First-principles data

Crystal  Case  Functional  Remark  Zero-point energy term ΔZPE in the reaction barrier from the adsorbed state [eV]  ZPE correction to the transition-state energy relative to the separated reactants [eV]  Zero-point energy correction to the co-adsorption energy of the two reactant molecules [eV]  ZPE correction to the reaction energy (separated reactants → separated products) [eV]
amorphous SiO2 with a surface F coverage of 4.1 nm⁻²  etch step (*O)3SiF + HF(g) + NH3(g) → (*O)2SiF2 + *OH + NH3(g) (HF breaking the Si-O back bond, with NH3 as the proton's relay), Si center, neighbors before reaction F (1.56 Å), O (1.61 Å), O (1.62 Å) and O (1.64 Å), scission of the 1.64 Å bond, 1.45 nm² cell  r²SCAN+rVV10  one patch of a glass that a learned potential made; one site of one small amorphous model; the surface is metastable, as it has a lower form  -0.02  0.14  0.15  0.08
Ge(111), with one H on each top Ge atom  etch step (*Ge)3Ge(OH) + H2O(g) + H2O(g) → (*Ge)2Ge(OH)2 + *GeH + H2O(g) (H2O breaking the Ge-Ge back bond, with a second H2O as the proton's relay), 1.25 nm² cell  r²SCAN+rVV10  -  -0.17  0.04  0.20  -0.02